DFT results

When a Cu adatom on Ru(0001) (adsorbed without reacting with the surface) is calculated with RPBE (remark: the same calculation in r2SCAN+rVV10 missed its lab check), the adatom binding energy Eb, free-atom reference (positive = bound) is 2.79 eV.